DFT results

Q: What does r2SCAN give for IrMnSe (F-43m)?
A: The maximum local magnetic moment is 3.85 Bohr magnetons, the saturation magnetization is 0.00 T, the abs(P(E_F)) is 0.00 % and the energy gain of the FM state over the most stable alternative spin configuration is -32 meV per magnetic atom.

Task: estimate the r2SCAN+rVV10 result for lithium borocarbide (P63/mmc).
Answer: shear elastic modulus 142 GPa and elastic modulus 328 GPa